Computed values

Calculations on LaYRu2Zn (#8) with AM05 yield a D(E) averaged from about 0.4 eV below to about 0.4 eV above EF of 0.836 states/eV per atom.

Calculations on CaPt4Ag (#216) with mBEEF (remark: doubtful) yield a D(E) averaged from about 0.4 eV below to about 0.4 eV above EF of 0.488 states/eV per atom.